When RuO4 adsorbed on a full inhibitor layer of bis(dimethylamino)dimethylsilane (bound by SiMe2(NMe2)2 + H* → SiC4H12N* + C2H7N; 0.7 per nm²) on methylated amorphous SiO₂ with 2.8 Si-CH₃/nm² and 1.4 OH/nm² (model of SiOCH) (surface cell area 1.45 nm², p = 10 Pa) is calculated with transition-state theory on rev-vdW-DF2//r2SCAN+rVV10 (remark: not checked against measurements; one patch of a glass that a learned potential made; the slab may have a lower form; with estimated vibrations), the log10 of the equilibrium fractional coverage by the intact molecule, ignoring reactions (250 °C) is -8.3.

We ran transition-state theory on rev-vdW-DF2//r2SCAN+rVV10 on tricarbonyl(trimethylenemethane)ruthenium adsorbed on a full inhibitor layer of butanoic acid (bound by nPrCOOH + NH2* → C4H7O2* + NH3; 4.3 per nm²) on a-Si₃N₄ surface bearing 4.3 NH₂ groups and 4.3 NH groups per nm² (surface cell area 1.16 nm², p = 10 Pa) (remark: not checked against measurements; one patch of a glass that a learned potential made; the slab has a lower form; with estimated vibrations) and found that its log10 of the equilibrium fractional coverage by the intact molecule, ignoring reactions (250 °C) is -9.6.

We ran transition-state theory on optB88-vdW//r2SCAN+rVV10 on bis(ethylcyclopentadienyl)ruthenium adsorbed on a full inhibitor layer of pyridine (bound by pyridine → pyridine*; 2.5 per nm²), less one molecule per cell, on clean Ru(0001) (surface cell area 1.57 nm², p = 10 Pa) (remark: not checked against measurements; with estimated vibrations) and found that its log10 of the equilibrium fractional coverage by the intact molecule, ignoring reactions (250 °C) is -2.2.

We ran transition-state theory on optB88-vdW//r2SCAN+rVV10 on bis(cyclopentadienyl)dihydridomolybdenum adsorbed on a full inhibitor layer of acetylacetone (enol) (bound by Hacac → C5H7O2* + ½ H2; 2.7 per nm²) on bare W(110) (1.48 nm² cell, gas at 10 Pa) (remark: not checked against measurements; with estimated vibrations) and found that its log10 of the equilibrium fractional coverage by the intact molecule, ignoring reactions (250 °C) is -7.4.

When WF6 adsorbed on a full inhibitor layer of aniline (bound by aniline + OH* → C6H6N* + H2O; 4.5 per nm²), less one molecule per cell, on amorphous Al2O3 with 7.2 OH per nm² (1.11 nm² cell, gas at 10 Pa) is calculated with transition-state theory on HSE06-D3(BJ)//r2SCAN+rVV10 (remark: not checked against measurements; one patch of a glass that a learned potential made; the slab has a lower form; with estimated vibrations), the log10 of the equilibrium fractional coverage by the intact molecule, ignoring reactions (400 °C) is -8.9.